Computed values

We ran r2SCAN on Cu3La3Si (C2/m, monoclinic) and found that its electron occupation of the 5d subshell per lanthanum atom is 2.3, its mean energy of the filled lanthanum 5d states measured from the Fermi level is -1.84 eV, its electron occupation of the 4f subshell per lanthanum atom is 0.2, its mean energy of the filled lanthanum 4f states measured from the Fermi level is -1.56 eV, its electron occupation of the 3d subshell per copper atom is 9.7 and its mean energy of the filled copper 3d states measured from the Fermi level is -3.24 eV.
We ran r2SCAN+rVV10 on Tl3CuTe2Se6 (C2/m) and found that its N(EF) including spin-orbit coupling is 0.07 per eV per atom.
When F6FeRa (C2/m, monoclinic) is calculated with r2SCAN+U, the formation energy per atom is -2.96 eV/atom.
We ran r2SCAN on Mo2Rh9V (P4/mmm, tetragonal) and found that its Mo quadrupolar coupling constant CQ (absolute value) is 0.171 MHz and its highest ν_NQR(Mo) is 0.051 MHz.